| Crystal | Space group | Case | Method | Substitution energy [eV] |
|---|---|---|---|---|
| TaNbN | #156 | tungsten incorporated on the tantalum sublattice (W_Ta), 1 in 9 | GGA-PBEsol | 1.38 |